DFT results

gas-phase reaction TaF4(OSiMe3) → TaF4 + OSiMe3
functional: a collision-limit estimate on PBE0-D3(BJ)
remark: not checked against measurements
maximum possible log10 k∞ at 200 °C, k∞ in s⁻¹: -37.3
maximum possible log10 k∞ at 300 °C, k∞ in s⁻¹: -27.4
maximum possible log10 k∞ at 400 °C, k∞ in s⁻¹: -20.5

Ag, Fᵢ diffusion, path: the lowest for long-range travel
functional: DFT (PBEsol)
remark: this method missed its lab check
ΔVm (> 0 if the migration barrier rises under compression): 2.0 Å3
strain derivative of the migration barrier for biaxial strain in the (111) plane (tensile positive), minimum over orientations: -102 meV/%
dE_m/dε for in-plane biaxial strain, (111) plane (ε > 0 in tension, max. over orientations): 12 meV/%
slope of the hopping barrier versus tensile strain for uniaxial loading along [100]: -2 meV/%

bare Co(0001), ordered monolayer of the carboxylic acid C12H24O2 (R-COOH → RCOO* + ½ H2, R = undecyl), 5.44 molecules per nm², 2 per cell
functional: optB88-vdW on rev-vdW-DF2 geometries
remark: not checked against measurements; noisy by about 0.05 eV
Φ_bare: 5.24 eV

CaNi₂P₂ [I4/mmm]
functional: r2SCAN + SOC
remark: not checked against measurements
G/A (ballistic) across (001): 0.663 ×10¹⁵ S/m²
G/A (ballistic) across (100): 0.570 ×10¹⁵ S/m²
G/A (ballistic) across (110): 0.568 ×10¹⁵ S/m²
G/A (ballistic) across (101): 0.591 ×10¹⁵ S/m²
G/A (ballistic) across (111): 0.573 ×10¹⁵ S/m²
direction-averaged specific Sharvin conductance: 0.609 ×10¹⁵ S/m²

the aqueous cleavage of the Si-P bond of SiH2(OH)-PH2 (a cluster model of phosphorus-doped silicon) by water, 3 further explicit waters, in pure water, an alternative to the lowest path found, direct path with no adduct
functional: LC-ωPBE-D3(BJ)/SMD//B3LYP-D4
remark: this method missed its lab check; rough, as a constrained structure stands in for a saddle
Gibbs free energy barrier at 25 °C (largest rise from the reactants or any preceding minimum): 104.0 kJ mol⁻¹

Rh [Fm3̄m], H interstitial at the 60° 1/2⟨110⟩ dislocation, 1/2⟨110⟩(111) slip system, dislocation line along ⟨110⟩, one defect every 8.0 Å along the dislocation
functional: DFT (PBEsol)
dNN(H) in the bulk: 1.93 Å
Löwdin partial charge of H in bulk material: -0.11 e

zinc blende AlN with Lu on 50% of the cation sites, stress-free, one quasi-random Al24Lu24N48 cell
functional: r2SCAN+rVV10
remark: the same calculation in HSE06 missed its lab check
calculated band gap Eg (counting any defect levels): 2.9 eV

gas-phase reaction Al(N(CH3)2)2I → AlH(N(CH3)2)I + CH3NCH2
functional: optB88-vdW//PBE0-D3(BJ)
remark: not checked against measurements
heat of reaction, ΔH, at 298 K: 153.1 kJ mol⁻¹

the aqueous cleavage of the Hf-O bond of Hf(OH)3-OSi(OH)3 (a cluster model of a silicate of Hf) by OH⁻, 3 further explicit waters, etchant at 1 mol/L, hydrolysis
functional: ωB97M-V/C-PCM//B3LYP-D4
remark: this method missed its lab check; the change with temperature is unreliable; the metal has fewer neighbors than in many solids, so may react far more easily than its film; the metal may hold too few waters; ωB97M-V's barriers on metals are below measured ones; forms with a further bridge, which can be much lower, were left out
lg(k/s⁻¹) per bond from Eyring theory at 80 °C and c(etchant) = 1 mol/L: 3.2

Si0.5Ge0.5(100)-(2×1), with one Cl on each dimer atom, after replacing 6.5 Cl per nm² by F, 1.23 nm² cell
functional: HSE06//r2SCAN+rVV10
remark: a rebuilt layer, which a real surface needn't reach; one random arrangement of the alloy; r2SCAN+rVV10 missed its lab check on level shifts
vacuum level shift relative to the unmodified surface, referenced to the electrostatic potential deep in the slab: -0.54 eV

aqueous half-reaction [Ir(OH)6]²⁻ + H⁺ + e⁻ ⇌ [Ir(OH)5(H2O)]²⁻
functional: LC-ωPBE-D3(BJ)/SMD//B3LYP-D4 with no outer waters
remark: the same calculation in ωB97M-V/SMD missed its lab check; the method's mean absolute error on like measurements is 0.44 V
standard electrode potential relative to the standard hydrogen electrode (SHE): 0.06 V

RuSi [Pm-3m], randomly placed Ru vacancies, 2.8 per 100 lattice sites, or 6% of the Ru sites
functional: DFT (PBEsol)
calculated density: 8.39 g cm⁻³
relative volume difference from the pristine crystal with the same number of sites (uncertain by 0.5 percentage points or more): -1.3 %

monoclinic P21/c ZrO₂ with 3.12% cation-site Co doping and 1.56% of O sites vacant for charge compensation, zero external stress, random alloy modelled by one Zr₃₁CoO₆₃ SQS
functional: r2SCAN+rVV10
mean strain-clamped static permittivity, electronic plus ionic: 19.5
smallest principal component of the clamped static dielectric tensor: 16.1
median principal value of the static relative permittivity tensor, constant strain: 20.5
maximum principal static dielectric constant, strain-clamped: 21.8

gas-phase reaction SiF3(acac) → SiF2(acac) + F, acac: acetylacetonato
functional: a collision-limit estimate on ωB97M(2)//PBE0-D3(BJ)
remark: not checked against measurements
maximum possible log10 k∞ at 200 °C, k∞ in s⁻¹: -37.2
maximum possible log10 k∞ at 300 °C, k∞ in s⁻¹: -27.7
maximum possible log10 k∞ at 400 °C, k∞ in s⁻¹: -21.0

gaseous Si(OH)(OEt), name: ethoxo(hydroxo)silicon
functional: B2GP-PLYP-D3(BJ)//ωB97X-D3(BJ)
remark: not checked against measurements
vertical IE: 9.20 eV
adiabatic ionisation energy: 8.55 eV

rutile TiO2 with 1 Y for Ti and 1 Ta for Ti in 16 formula units, lowest arrangement found, stress-free, space group Cm, the ideal rutile cell's axes a ≤ b, single domain at 0 K and fixed strain
functional: DFT (PBEsol)
remark: the same calculation in r2SCAN+rVV10 missed its lab check; the rutile cell can't hold a distortion that may lower it; functionals disagree on how polar it is; undoped rutile TiO2 comes out much too soft
isotropic average of the static dielectric tensor: 257
εa(0): 283
total (electronic + ionic) dielectric constant along b: 283
zero-frequency relative permittivity for E ∥ c: 203